Calculated properties

Q: What does r2SCAN meta-GGA give for MnTi2S6 (C2/m) (remark: the magnetic order is undecided)?
A: The net magnetic moment is 0.00 μB/atom.

Task: estimate the r2SCAN meta-GGA result for MnIr3 (P63/mmc).
Answer: net magnetic moment 0.00 μB/atom

Q: What does HSE06 hybrid DFT give for Ti5O9 (P-1)?
A: The net magnetic moment is 0.00 μB/atom.

Task: estimate the r2SCAN meta-GGA result for Ca2Ta2O6F (Fd-3m).
Answer: net magnetic moment 0.09 μB/atom

Task: estimate the r2SCAN meta-GGA result for MgHfO3 (R3c).
Answer: net magnetic moment 0.00 μB/atom

Task: estimate the r2SCAN meta-GGA result for NH4CaCl3 (Pmc21).
Answer: net magnetic moment 0.00 μB/atom

Q: What does r2SCAN meta-GGA give for Nd2Fe17N3 (R-3m) (remark: 4f moments left out)?
A: The net magnetic moment is 2.04 μB/atom.

Task: estimate the r2SCAN meta-GGA result for Tm3CuSi3 (C2/m) (remark: 4f moments left out).
Answer: net magnetic moment 0.00 μB/atom

Task: estimate the r2SCAN+rVV10 result for CaSnSe2 (I41/amd).
Answer: net magnetic moment 0.00 μB/atom

Q: What does r2SCAN meta-GGA give for double perovskite LiLa2RuO6?
A: The net magnetic moment is 0.00 μB/atom.

Task: estimate the r2SCAN meta-GGA result for SbSiTe3 (R-3).
Answer: net magnetic moment 0.00 μB/atom

Task: estimate the r2SCAN meta-GGA result for NbMn2B4 (Immm).
Answer: net magnetic moment 0.67 μB/atom